{"compound": "Mo3Ge2Sn", "space_group": "P3m1", "method": "optB88-vdW", "remark": "doubtful: it includes the strain energy of another functional's geometry", "enthalpy of formation [eV per atom]": 0.60}
{"compound": "Ca4Ta2O9", "space_group": "P63/m", "method": "SevenNet-l3i5 (machine-learned potential)", "remark": "without LO-TO splitting", "highest phonon wavenumber at q = 0 (without LO–TO splitting) [cm^-1]": 791}